{"formula": "ZrAuZn2", "sg": "F-43m, no. 216", "xc": "rSCAN", "remark": "doubtful: it includes the strain energy of another functional's geometry", "enthalpy of formation [eV atom⁻¹]": -0.37}
{"formula": "AgGaSSe", "sg": "R3m", "xc": "r2SCAN+D3(BJ)", "enthalpy of formation [eV atom⁻¹]": -0.07}
{"formula": "PdAuNiSn2", "sg": "P3m1, no. 156", "xc": "optB88-vdW", "enthalpy of formation [eV atom⁻¹]": -0.15}
{"formula": "SnCo3Ge2", "sg": "P6/mmm, no. 191", "xc": "PBEsol", "enthalpy of formation [eV atom⁻¹]": -0.29}